Calculated properties

compound	method	remark	result
loss of a C atom from CH₂C* to the Mo(321) surface, leaving CH₂* + C*	harmonic transition-state theory on optB88-vdW//rev-vdW-DF2	the same calculation in rev-vdW-DF2 missed its lab check on barriers	log10 of the forward rate constant in s⁻¹ at 200 °C 2.3; log10 of the forward rate constant in s⁻¹ at 300 °C 4.3; log10 of the forward rate constant in s⁻¹ at 400 °C 5.8; log10(k_rev/s⁻¹) at 300 °C, per site at unit coverages 5.2
net ALD reaction Rh(CH₂CHCH₂)₃ (g) + 27/8 (CH₃)₃CNH₂ (g) → Rh (s) + 21/4 CH₃CH₂CH₃ (g) + 27/8 CH₂CNH (g)	optB88-vdW//rev-vdW-DF2	this method missed its lab check, putting depositions too far uphill	reaction energy from total electronic energies 2.15 eV; reaction free energy at 200 °C with each gas at 1 bar -1.92 eV; reaction free energy at 300 °C with each gas at 1 bar -2.68 eV; reaction free energy at 400 °C with each gas at 1 bar -3.43 eV